Calculated properties

DFT-HSE06 predicts that Mo₅S₂Se₆Te₂ [P3m1] (on the lattice of Hf5S2Se6Te2) has a net magnetic moment μ of 0.53 μB per atom. PET-OMat-S (machine-learned potential) predicts that Ni₂Ti₂Si [Immm] has an E_form of -0.57 eV per atom. optPBE-vdW gives Ag₄SrBa₃Se₆ [Cm] a calculated VBM–CBM gap of 1.08 eV. DFT-PBEsol gives Ti₄B₃C [Cm] an E_form of -0.85 eV per atom. optB88-vdW predicts that Hf₂Se [P6₃/mmc] (remark: without LO-TO splitting) has a highest optical phonon frequency at Γ of 204 1/cm. DFT-PBEsol gives AlGa₄NSb₄ [R3m] (remark: without LO-TO splitting) a highest optical phonon frequency at Γ of 582 1/cm. RS-DDH predicts that SnHf₂SSe₅ [P3m1] (+0.8% uniaxial strain along [11-20]) has a calculated VBM–CBM gap of 1.10 eV. DFT-HSE06 predicts that Ga₃Pb₃Ge₂SbO₁₄ [P321] has an atomic volume of 13.9 Å3/atom. LDA (VWN) predicts that ScSI [R3̄m] (on the lattice of YSI) has a calculated VBM–CBM gap of 1.68 eV. DFT-r2SCAN predicts that MgZnS2 [P3m1] (at 2 GPa) has a lattice parameter a of 3.870 angstrom, a lattice constant c of 6.319 angstrom, a crystallographic density D_x of 3.116 g/cm3, a mean nearest-neighbour (NN) spacing of 2.343 angstrom, a d_min(Zn–first shell) of 2.317 angstrom and a longest Zn bond length in the first coordination shell of 2.352 angstrom. PET-MAD-S 1.6 (machine-learned potential) predicts that Ge₇C [Amm2] has a minimum optical phonon frequency ω_min at the Γ point (imaginary modes negative) of 63.61 1/cm. mBEEF gives 2H-SiC [P6₃mc] (+4.5% shear strain between [11-20] and [1-100]) a calculated lowest direct bandgap of 4.438 eV. Experimentally, unstrained SiC (3C, F-43m) has a smallest direct gap of 5.8 eV (X5v-X1c critical point transition, assigned with band calculation, reflectivity). HSE03 predicts that YB [Cmcm] has an average DOS within approximately ±0.2 eV of the Fermi level of 0.536 states/eV per atom and an average Fermi velocity of 4.744 10⁵ m/s. DFT-PBEsol predicts that CrVB₂ [Amm2] (remark: without LO-TO splitting) has a highest optical phonon frequency at Γ of 818 1/cm. DFT-PBEsol gives Sn₂Pb₂MgTe₅ [Imm2] (remark: doubtful) a ⟨ε_∞⟩ of 31.47 and a n_avg (long-wavelength limit, mean over directions) of 5.610. rVV10 gives Pt4Te4SSe3 [Cm] (on the lattice of Sn4Te4SSe3) (remark: without LO-TO splitting) a highest optical phonon frequency at Γ of 212 1/cm.